Q: What does r2SCAN+rVV10 give for cubic Al(111) with a trigonal GeO$_{2}$(10$\bar{1}$0) overlayer (remark: an idealized interface; this method failed its lab check)?
A: The inverse interfacial capacitance density at fixed ionic positions is -1.5 m²/F and the interface contribution to EOT (frozen ions) is -0.5 Å.

Task: estimate the r2SCAN+rVV10 result for hexagonal WN(0001) with a cubic C(111) overlayer (remark: an idealized interface; this method failed its lab check).
Answer: inverse interfacial capacitance density at fixed ionic positions -3.0 m²/F and interface contribution to EOT (frozen ions) -1.0 Å

Task: estimate the r2SCAN+rVV10 result for cubic Mo(110) with an orthorhombic CaZrO$_{3}$(100) overlayer (remark: an idealized interface; this method failed its lab check).
Answer: inverse interfacial capacitance density at fixed ionic positions -2.5 m²/F and interface contribution to EOT (frozen ions) -0.9 Å

Task: estimate the r2SCAN+rVV10 result for graphene with a SiO$_{2}$(101) (P4$_{1}$2$_{1}$2) overlayer (remark: an idealized interface; this method failed its lab check).
Answer: inverse interfacial capacitance density at fixed ionic positions 2.2 m²/F and interface contribution to EOT (frozen ions) 0.7 Å